Q: What does PBEsol on HSE06 geometries give for the v_Si-S_C associate in 4H-silicon carbide (4H polytype, charge +1, spin 3/2, on the hexagonal site of Si and the quasi-cubic site of C, about Cs symmetry, nucleus: Si with 4 C at 1.85 to 1.90 Å, 1.85 Å from the atom with the most spin, mean of 2 alike) (remark: a state with opposed spins is lower; the ground state is unsure; the isotropic part lacks core polarization)?
A: The ²⁹Si a_iso is 8.20 MHz and the anisotropic HF interaction constant b for ²⁹Si (defined by A∥ = a + 2b) is -0.14 MHz.